Computed values

HCO adsorbed on Mo(110) already carrying 1.8 CH2CHCHCH2 adsorbates per square nanometre, slab cell with a surface area of 1.12 nm² by rev-vdW-DF2 (remark: the layer has a lower arrangement that the search missed) => q_ads (Bader) -1.23 e, work function change upon adsorption, ΔΦ -0.05 eV, highest harmonic vibrational frequency of the adsorbate 2928 cm⁻¹
reaction of the Cl⁻ anion with Ti(OH)3–OTi(OH)3 (model compound for TiO2) that cleaves the Ti–O linkage in water, with 3 extra explicit water molecules and 1 M etchant, route where the new group first attaches to the metal by ωB97M-V/C-PCM//B3LYP-D4 (remark: this method missed its lab check; the metal has fewer neighbors than in many solids, so may react far more easily than its film; the metal may hold too few waters; ωB97M-V's barriers on metals are below measured ones; forms with a further bridge, which can be much lower, were left out) => Gibbs free energy barrier at 25 °C (largest rise from the reactants or any preceding minimum) 54.4 kJ/mol, log10 of the Eyring rate constant per bond (s⁻¹) at 25 °C and 1 M etchant 3.3
aqueous-phase reaction of HF, aided by H3O⁺, with the silicon nitride model compound SiF3-NHSiF3 to break the Si–N bond, 3 extra explicit H2O, [preassociated etchant] = 1 M, associative mechanism by LC-ωPBE-D3(BJ)/SMD//B3LYP-D4 (remark: this method missed its lab check; rough, as its top isn't a saddle; ωB97M-V's Si-N barriers are far below those from measured etch rates) => Gibbs free energy barrier at 25 °C (largest rise from the reactants or any preceding minimum) 33.3 kJ/mol, log10 k (Eyring, per bond, k in s⁻¹, 25 °C, 1 M preassociated etchant) 7.0
fluorinated (111) surface of cubic bixbyite In2O3, 3.4 F atoms/nm², ligand transfer F* + Al(CH3)3 → CH3* + AlF(CH3)2, which hands CH3 to a top In atom (originally bonded to 3 O and 3 F; already with 2 CH3 in place of as many F; already 2.7 Å from its original site), 1.78 nm² slab cell by rev-vdW-DF2//r2SCAN+rVV10 (remark: r2SCAN+rVV10 missed its lab check on barriers; a higher saddle may lie on the way; the reagent may bind far more strongly at the surface's O) => E(TS) − E(adsorbed state) 0.63 eV